| formula | symmetry | system | theory | remark | computed energy band gap [eV] |
|---|---|---|---|---|---|
| NiPtSi2 (100) | Pmn21, no. 31 | 6.9 Å thick film | DFT (LDA) | - | 0.0 |
| GeSSe | P3m1, no. 156 | two-dimensional (2D) nanosheet, 2-layer stack | hybrid DFT (HSE06) | doubtful: the step to a band edge, which was taken from another method's bands, may not hold here | 0.6 |